Computed values

## SnTaTi(001) (I4/mmm), 7.3 Å film
HSE06 results
theoretical bandgap: 0.00 eV

## Co₃Fe₁₃ (P4/mmm)
HSE06 results
theoretical bandgap: 0.00 eV

## NiPt₂Y₃(110) (P4/mmm), 12.1 Å film
HSE06 results
theoretical bandgap: 0.00 eV

## FePdPtV(100) (I4̄m2), 3.8 Å film
HSE06 results
theoretical bandgap: 0.00 eV